Calculations on trigonal ordered Sn$_{0.2}$Si$_{0.8}$C (P3m1) (uniaxial [1$\bar{1}$00] strain of -1%) with GFN1-xTB (tight binding) (remark: doubtful) yield a mean electron mass of 0.68 m_e.

Calculations on cubic Cs$_2$LiScCl$_6$ (Fm$\bar{3}$m) (under 4 GPa pressure) with PBE0 yield a calculated band gap of 6.18 eV.

With DFT-LDA, we obtain for orthorhombic PtPdGe$_2$ (Pmn2$_1$) (uniaxial [100] strain of +2%) a density of states within about 0.2 eV of the Fermi level of 0.296 states/eV per atom.

With SevenNet-0 (machine-learned potential), we obtain for tetragonal ordered Sc$_{0.5}$Ga$_{0.5}$BN$_2$ (P$\bar{4}$2m) (uniaxial [110] strain of -0.8%) a volume of 9.1 Å³/atom.

Calculations on tetragonal CaCd$_2$ (I4/mmm) with DFT (PBEsol) yield a density of 6.020 g/cm³, a mean distance to the nearest neighbour of 3.069 Å, a lattice constant a of 3.620 Å, a lattice constant c of 11.15 Å and a mean distance from the Cd site to its 13 nearest neighbours of 3.306 Å.

Calculations on GaScO3 (R32) with DFT (PBEsol) yield a bulk modulus of 200 GPa.

With DFT-LDA, we obtain for LiCuIn2 (F-43m) a density of states within about 0.2 eV of the Fermi level of 0.272 states/eV per atom.

Calculations on monoclinic HfGeSi$_2$O$_8$ (Pm) with SevenNet-0 (machine-learned potential) (remark: without LO-TO splitting) yield a top optical phonon of 870 cm-1.

With DFT (PBEsol), we obtain for InGaSeTe (Cm) an energy of formation of -0.32 eV/atom.

With DFT (r2SCAN), we obtain for ZrNiSn (P-62m) (on the lattice of ZrNiAl) a density of states within about 0.2 eV of the Fermi level of 0.772 states/eV per atom.

Calculations on cubic ordered Si$_{0.125}$Ge$_{0.875}$ (P$\bar{4}$3m) with DFT (PBE) yield a volume of 23.4 Å³/atom.

With DFT (PBEsol), we obtain for monoclinic ordered AlAs$_{0.875}$Sb$_{0.125}$ (Pm) (biaxially strained by +1% in the (001) plane) a volume of 23.9 Å³/atom.